Simulation summary

At the HSE06 with spin-orbit coupling level, AlSiP (P3m1, trigonal) (donors: 5, acceptors: 5, bias: 0.3) shows a calculated excess of the smallest direct bandgap over the fundamental bandgap of 1.04 eV and an n-side electron DOS mass of 0.97 mₑ.